DFT results

| Compound | Symmetry | Method | Remark | Electron band mass [m_0] |
|---|---|---|---|---|
| Hg4Rb3KCs4Te4 | P222 | DFT (PBEsol) | doubtful | 0.34 |